DFT results

PBE predicts that TiMoC [P3m1] has a density of states within about 0.2 eV of the Fermi energy of 0.629 states/eV per atom and a mean magnitude of the group velocity on the Fermi surface of 2.058 10⁵ m/s.
PBEsol gives ErPt$_{2}$Si$_{2}$ [I4/mmm] a density of states within about 0.2 eV of the Fermi energy of 1.525 states/eV per atom, a spin polarization near E$_{F}$ of -57.39 % and a maximum site-projected spin moment of 2.531 μB. In the lab, ErPt2Si2 (CuBe2Ge2 type, P4/nmm) shows an ordered moment of 8.25 μB (for Er, Mössbauer spectroscopy).
r2SCAN predicts that In$_{2}$GaP$_{2}$Bi [P3m1] has a density of states within about 0.2 eV of the Fermi energy of 0.023 states/eV per atom.
PBE gives B2 ScAl a density of states within about 0.2 eV of the Fermi energy of 0.416 states/eV per atom, a mean magnitude of the group velocity on the Fermi surface of 4.569 10⁵ m/s, an arithmetic mean of the Voigt and Reuss shear moduli of 40.84 GPa, a Young's modulus E in the Hill approximation of 104.0 GPa, an elastic stiffness coefficient c$_{11}$ of 91.89 GPa and an elastic stiffness coefficient c$_{12}$ of 68.78 GPa.
PBEsol gives NiMn [P$\bar{6}$m2] (remark: doubtful) a density of states within about 0.2 eV of the Fermi energy of 1.521 states/eV per atom and a mean magnitude of the group velocity on the Fermi surface of 2.713 10⁵ m/s.
LAK gives Ru$_{2}$Pt [P$\bar{3}$m1] a density of states within about 0.2 eV of the Fermi energy of 0.994 states/eV per atom and a mean magnitude of the group velocity on the Fermi surface of 5.470 10⁵ m/s.
r2SCAN gives LiGa$_{3}$ [Pm$\bar{3}$m] a density of states within about 0.2 eV of the Fermi energy of 0.312 states/eV per atom.
LDA (VWN) predicts that PdCo2MnNi4 [P-4m2] has a density of states within about 0.2 eV of the Fermi energy of 1.481 states/eV per atom, a spin polarization near E$_{F}$ of -29.38 % and a maximum site-projected spin moment of 2.684 μB.
PBE predicts that HgHfNSb [P3m1] (remark: doubtful) has a density of states within about 0.2 eV of the Fermi energy of 0.161 states/eV per atom and a mean magnitude of the group velocity on the Fermi surface of 2.310 10⁵ m/s.
PBE gives a sheet of VSSe (+1% biaxial strain in its plane) a density of states within about 0.2 eV of the Fermi energy of 0.561 states/eV per atom, a spin polarization near E$_{F}$ of -0.91 %, a maximum site-projected spin moment of 0.558 μB, an E(ε) − E(0) of 1.372 meV atom⁻¹ and a mean in-plane stress (σ$_{xx}$ + σ$_{yy}$)/2 (negative in compression) of 0.782 N/m.
PBE predicts that AgMnP [P-62m] has a density of states within about 0.2 eV of the Fermi energy of 0.902 states/eV per atom, a spin polarization near E$_{F}$ of -33.85 % and a maximum site-projected spin moment of 3.774 μB.
WC gives As1 Br1 Cu2 [#156] a density of states within about 0.2 eV of the Fermi energy of 0.327 states/eV per atom and a mean magnitude of the group velocity on the Fermi surface of 5.350 10⁵ m/s.
r2SCAN+rVV10 predicts that PdAsSe [Immm] has a density of states within about 0.2 eV of the Fermi energy of 0.517 states/eV per atom.
r2SCAN predicts that Sr2GaMnO5F [Pmmm] (+1.5% shear strain between [100] and [001]) (remark: not the ground state; doubtful) has a density of states within about 0.2 eV of the Fermi energy of 0.041 states/eV per atom and a spin polarization near E$_{F}$ of -12.76 %.
r2SCAN gives Ta3Nb2C5 [R-3m] (+1% biaxial strain in the (0001) plane) a density of states within about 0.2 eV of the Fermi energy of 0.344 states/eV per atom, an E(ε) − E(0) of 4.279 meV atom⁻¹ and a mean biaxial stress (tension positive) of 6.132 GPa.
PBEsol gives Sn3Si2 [R3m] (remark: doubtful) a density of states within about 0.2 eV of the Fermi energy of 0.061 states/eV per atom.
PBEsol predicts that Ho [P6$_{3}$/mmc] has a density of states within about 0.2 eV of the Fermi energy of 17.48 states/eV per atom, a mean magnitude of the group velocity on the Fermi surface of 0.264 10⁵ m/s, a spin polarization near E$_{F}$ of -92.21 % and a maximum site-projected spin moment of 3.450 μB. As measured, it has an ordered moment of 9.7 μB (for Ho, neutron diffraction).
LDA gives Ga$_{4}$C [P$\bar{4}$3m] a density of states within about 0.2 eV of the Fermi energy of 0.310 states/eV per atom.
LDA gives a two-dimensional crystal of TaSnSe$_{4}$ a density of states within about 0.2 eV of the Fermi energy of 0.502 states/eV per atom.
rev-vdW-DF2 gives NiVN$_{2}$Br$_{2}$ [P$\bar{6}$m2] a density of states within about 0.2 eV of the Fermi energy of 0.852 states/eV per atom, a spin polarization near E$_{F}$ of -14.54 % and a maximum site-projected spin moment of 1.172 μB.
PBE predicts that Pb$_{2}$ZnTe$_{3}$ [I4/mmm] (at 1 gigapascals) (remark: doubtful) has a density of states within about 0.2 eV of the Fermi energy of 0.088 states/eV per atom.
PBEsol predicts that CoAuTl2Al2 [R-3m] has a density of states within about 0.2 eV of the Fermi energy of 0.564 states/eV per atom.
PBEsol gives YTe [F$\bar{4}$3m] a density of states within about 0.2 eV of the Fermi energy of 0.720 states/eV per atom and a mean magnitude of the group velocity on the Fermi surface of 4.434 10⁵ m/s.
PBE+SOC gives Ti$_{2}$MoN$_{3}$ [Immm] (at 12 gigapascals) a density of states within about 0.2 eV of the Fermi energy of 0.431 states/eV per atom.
PBE predicts that ordered Hf$_{0.6}$Ti$_{0.4}$N [R$\bar{3}$m] (+1% axial strain in the [11$\bar{2}$0] direction) has a density of states within about 0.2 eV of the Fermi energy of 0.405 states/eV per atom, an E(ε) − E(0) of 1.297 meV atom⁻¹ and a σ$_{uniaxial}$ (tensile > 0) of 3.637 GPa.
LAK predicts that TaSiCSn [Pmm2] (at 20 gigapascals) has a density of states within about 0.2 eV of the Fermi energy of 0.379 states/eV per atom.
PBE predicts that Hf$_{2}$TiN$_{3}$ [I4/mmm] has a density of states within about 0.2 eV of the Fermi energy of 0.341 states/eV per atom.
r2SCAN gives HfZrNb4 [F-43m] (on the lattice of HfZrW4) a density of states within about 0.2 eV of the Fermi energy of 1.499 states/eV per atom.
PBE gives bcc K a density of states within about 0.2 eV of the Fermi energy of 0.746 states/eV per atom, a mean magnitude of the group velocity on the Fermi surface of 8.349 10⁵ m/s, an arithmetic mean of the Voigt and Reuss shear moduli of 1.25 GPa, a Young's modulus E in the Hill approximation of 3.35 GPa, an elastic stiffness coefficient c$_{11}$ of 4.07 GPa and an elastic stiffness coefficient c$_{12}$ of 3.39 GPa. In the lab, it shows a shear modulus of 1.3 GPa (bcc), a Young's modulus of 3.6 GPa (bcc), a C11 of 3.7 GPa (300 K) and a C12 of 3.14 GPa (cubic, single crystal, 295 K).
PBE gives Sr$_{2}$TiNbO$_{6}$ [P4/mmm] (uniaxial strain ∥ [100]: +1.6%, transverse dimensions constant) a density of states within about 0.2 eV of the Fermi energy of 0.210 states/eV per atom, an E(ε) − E(0) of 2.964 meV atom⁻¹ and a σ$_{uniaxial}$ (tensile > 0) of 4.873 GPa.
PBEsol predicts that BaGa$_{2}$H$_{2}$ [P$\bar{3}$m1] (+3% axial strain in the [0001] direction) has a density of states within about 0.2 eV of the Fermi energy of 0.069 states/eV per atom, an E(ε) − E(0) of 1.903 meV atom⁻¹ and a σ$_{uniaxial}$ (tensile > 0) of 1.440 GPa.
LDA predicts that GeSb2S4 [R-3m] has a density of states within about 0.2 eV of the Fermi energy of 0.386 states/eV per atom.